Crystal & Space group & System & Theory & Remark & Result \\
\hline
Al6Ge & R-3 & - & r²SCAN & - & net magnetic moment μ 0.00 μB/atom \\
Co1 Mg2 Pd1 & Fm$\bar{3}$m & double counting: fixed, bands: pbesol, kelvin: 600 & PBEsol+DMFT at 600 K with a fixed double counting & - & percentage of magnetic-ion-derived states at the poorer edge of the DMFT gap E$_{g}$, reported as 0 if E$_{g}$ is zero or set by a wide band 0.00 % \\
(101)-oriented Ba1 Hg1 O2 surface & I4/mcm & - & r²SCAN & - & surface energy σ 0.51 J/m^2 \\
C2 In3 & P$\bar{1}$ & - & r²SCAN & - & density 5.99 g/cc; cohesive energy E$_{c}$ 4.47 eV per atom; density of states at the Fermi energy 0.26 per eV per atom \\
MgBeS2 & P3m1 & - & r²SCAN+rVV10 & - & ΔH$_{f}$ -1.42 eV per atom \\
(102)-oriented C1 Co1 Y1 surface & P4$_{2}$/mmc & - & GGA-PBEsol & - & electron work function 3.47 eV \\
ZnMn3O4 & P-43m & - & r²SCAN+U & - & net magnetic moment μ 0.00 μB/atom \\
Sb2 Sr1 Te4 & P3$_{1}$21 & - & r²SCAN+rVV10 & - & atomic volume 37.9 Å³/atom \\
Cu3 La4 O12 W1 & P6$_{3}$/mmc & - & r²SCAN+U & the magnetic order is undecided & net magnetic moment μ 0.05 μB/atom \\
La1 Mn2 V1 & R$\bar{3}$m & - & r²SCAN & - & density 6.17 g/cc; energy above the convex hull of competing phases 168 meV per atom; cohesive energy E$_{c}$ 3.72 eV per atom; density of states at the Fermi energy 0.58 per eV per atom \\
Hg1 Lu2 O6 Si1 & P$\bar{1}$ & - & r²SCAN+rVV10 & - & calculated electronic band gap 3.26 eV \\
Cu2 Ni5 O8 & I4/m & - & r²SCAN+U & - & density 6.28 g/cc; energy above the convex hull of competing phases 27 meV per atom \\
ilmenite-type CoTiO$_{3}$ & - & - & r²SCAN+U & - & net magnetic moment μ 0.00 μB/atom \\
NaGaS2 & I-42d & - & r²SCANh & - & calculated electronic band gap 3.92 eV \\
Mg3 N3 Sc1 & Pnma & - & r²SCAN & - & net magnetic moment μ 0.00 μB/atom \\
Ba2 C2 Os1 & P6$_{3}$/m & - & r²SCAN & - & ΔH$_{f}$ 0.04 eV per atom \\